crystal, symmetry, case, method, result, observed
tetradymite-type Sb2SeTe2, R-3m, "sheet, 3 layers", PBE+D3(BJ), electron affinity χ 4.37 eV, -
rock-salt strontium selenide, -, -, LDA, calculated E_g 1.96 eV, "optical gap = 3.73 eV (NaCl type, 300 K, absorption edge)"
ordered Hf0.5Zr0.5W2, F-43m, -, WC, DOS within ~0.4 eV of E_F 0.475 states/eV per atom, -
PtTiSi2(010), Pmc21, 19.9 Å film, PBE, average nearest-neighbor distance 2.502 Å; film thickness t from the outermost nuclear positions 18.52 Å; smallest interatomic separation 2.404 Å, -